DFT results

According to G0W0@r²SCAN, with spin-orbit coupling where it matters, averaged at 300 K, over all directions, SnO2 in Pbcn has a ⟨mh*⟩ (G₀W₀) of 2.65 m0.
According to G0W0@r²SCAN, with spin-orbit coupling where it matters, averaged at 300 K, over all directions, Ga2SbAs in Pmn2_1, orthorhombic (start: r²SCAN, carriers: holes) has a ⟨mh*⟩ (G₀W₀) of 0.18 m0.
According to G0W0@r²SCAN, with spin-orbit coupling where it matters, averaged at 300 K, over all directions, discandium trisulfide in Fddd, orthorhombic has a ⟨mh*⟩ (G₀W₀) of 0.89 m0.
According to G0W0@r²SCAN, with spin-orbit coupling where it matters, averaged at 300 K, over all directions, MoWS8 in P1, triclinic (start: r²SCAN, carriers: holes) has a ⟨mh*⟩ (G₀W₀) of 0.54 m0.
At the G0W0@r²SCAN, with spin-orbit coupling where it matters, averaged at 300 K, over all directions level, Be2Si2C3 in P4_2/nmc, tetragonal shows a ⟨mh*⟩ (G₀W₀) of 1.00 m0.
At the G0W0@r²SCAN, with spin-orbit coupling where it matters, averaged at 300 K, over all directions level, cadmium silicon diarsenide in P-42c, tetragonal (start: r²SCAN, carriers: holes) shows a ⟨mh*⟩ (G₀W₀) of 0.28 m0.
Experimentally, SiC (6H, P63mc) has a hole mass of 1 m_e (single overall value). According to G0W0@r²SCAN, with spin-orbit coupling where it matters, averaged at 300 K, over all directions, carborundum in Cmc2_1, orthorhombic (start: r²SCAN, carriers: holes) has a ⟨mh*⟩ (G₀W₀) of 1.32 m0.
According to G0W0@r²SCAN, with spin-orbit coupling where it matters, averaged at 300 K, over all directions, SnZrSi2Se6 in R3, rhombohedral (start: r²SCAN, carriers: holes) has a ⟨mh*⟩ (G₀W₀) of 1.09 m0.
According to G0W0@r²SCAN, with spin-orbit coupling where it matters, averaged at 300 K, over all directions, calcite-type scandium orthoborate has a ⟨mh*⟩ (G₀W₀) of 3.12 m0.
According to G0W0@r²SCAN, with spin-orbit coupling where it matters, averaged at 300 K, over all directions, Ra3Ti2SnO9 in P-3m1 (start: r²SCAN, carriers: holes) has a ⟨mh*⟩ (G₀W₀) of 1.26 m0.
According to G0W0@r²SCAN, with spin-orbit coupling where it matters, averaged at 300 K, over all directions, HfRa2O4 in Pbam, orthorhombic has a ⟨mh*⟩ (G₀W₀) of 1.61 m0.
According to G0W0@r²SCAN, with spin-orbit coupling where it matters, averaged at 300 K, over all directions, ilmenite SnTiO3 (start: r²SCAN, carriers: holes) has a ⟨mh*⟩ (G₀W₀) of 0.52 m0.